DFT results

[DFT (r2SCAN)] PbSnO3 (C2/m), (110) surface, 12.7 Å film: ionization potential = 5.6 eV
[WC] MgCd2ZnS4 (R3m), (11-20) surface plane, d_slab = 6.0 Å: ionization potential = 6.0 eV
[rVV10] CoSb2O3Br2 (P-1), 2D slab, 1L (remark: not the ground state): ionization potential = 5.5 eV
[DFT-PBEsol] zinc tungstate (P21/c), (0 1 0) surface plane, d_slab = 4.7 Å: ionization potential = 7.2 eV
[rMS-RPBEl] nickel perrhenate (P-3m1), 2D slab, 2L: ionization potential = 7.9 eV
[HSEsol+SOC] GaAlSb2 (Pmn21), (100) surface, 8.7 Å film: ionization potential = 5.1 eV
[HSE12s] Cs2Cu2SSe (Amm2), (010) surface, 8.0 Å film: ionization potential = 3.6 eV
[MGGAC] In2Al3Sb5 (I-4m2), (100) surface, 8.9 Å film: ionization potential = 5.4 eV